Computed values

Ti3SiO [No. 63]
functional: r2SCAN
formation enthalpy: -1.60 eV per atom

Bi4Rh7S4 [No. 12]
functional: r2SCAN
crystallographic density Dx: 9.69 g cm⁻³
decomposition energy ΔEd (compound minus competing phases): 8 meV per atom
cohesive energy (E_coh): 4.34 eV per atom
density of states at the Fermi level: 0.51 per eV per atom